1. m-HfO<sub>2</sub>, F<sub>O</sub>-Si<sub>Hf</sub> associate, -1 charge state, on the oxygen site with 4 hafnium neighbors between 2.14 and 2.25 Å: r²SCAN (remark: such values missed their lab check) initial-state O 1s binding-energy shift from the perfect crystal (one atom 2.2 Å from the defect's centre) 0.07 eV, initial-state O 1s binding-energy shift from the perfect crystal (one atom 2.5 Å from the defect's centre, the lower in value of 2 sorts there) -0.78 eV, initial-state O 1s binding-energy shift from the perfect crystal (one atom 2.5 Å from the defect's centre, the higher in value of 2 sorts there) -0.71 eV, initial-state O 1s binding-energy shift from the perfect crystal (one atom 2.6 Å from the defect's centre) -0.07 eV, initial-state O 1s binding-energy shift from the perfect crystal (one atom 3.0 Å from the defect's centre) 0.10 eV, initial-state O 1s binding-energy shift from the perfect crystal (one atom 3.1 Å from the defect's centre) -0.07 eV
2. m-ZrO<sub>2</sub>, N<sub>O</sub>, -1 charge state, on the oxygen site with 4 zirconium neighbors between 2.15 and 2.27 Å: r²SCAN (remark: such values missed their lab check) initial-state O 1s binding-energy shift from the perfect crystal (one atom 3.7 Å from the defect's centre) -0.19 eV, initial-state O 1s binding-energy shift from the perfect crystal (one atom 4.0 Å from the defect's centre) -0.26 eV, initial-state O 1s binding-energy shift from the perfect crystal (one atom 4.3 Å from the defect's centre) -0.30 eV
3. alpha-quartz SiO<sub>2</sub>, N<sub>i</sub>, net charge -1 e: r²SCAN (remark: such values missed their lab check) initial-state O 1s binding-energy shift from the perfect crystal (one atom 0.7 Å from the defect's centre) -1.57 eV, initial-state O 1s binding-energy shift from the perfect crystal (one atom 2.6 Å from the defect's centre) -1.41 eV, initial-state O 1s binding-energy shift from the perfect crystal (one atom 2.7 Å from the defect's centre) -0.77 eV, initial-state O 1s binding-energy shift from the perfect crystal (one atom 2.8 Å from the defect's centre, the 3rd highest in value of 3 sorts there) -1.54 eV, initial-state O 1s binding-energy shift from the perfect crystal (one atom 2.8 Å from the defect's centre, the 2nd highest in value of 3 sorts there) -0.91 eV, initial-state O 1s binding-energy shift from the perfect crystal (one atom 2.8 Å from the defect's centre, the highest in value of 3 sorts there) -0.85 eV
4. Ga1 In1 O4 Zn1 [P2/m], Rh<sub>Ga</sub>, host with row-type Ga–Zn order, defect in charge state q = +2: r²SCAN (remark: such values missed their lab check) initial-state O 1s binding-energy shift from the perfect crystal (one atom 1.8 Å from the defect's centre) 2.58 eV, initial-state O 1s binding-energy shift from the perfect crystal (mean over 2 atoms 1.9 Å from the defect's centre) 2.17 eV, initial-state O 1s binding-energy shift from the perfect crystal (one atom 2.0 Å from the defect's centre) 1.25 eV, initial-state O 1s binding-energy shift from the perfect crystal (one atom 2.1 Å from the defect's centre) 1.64 eV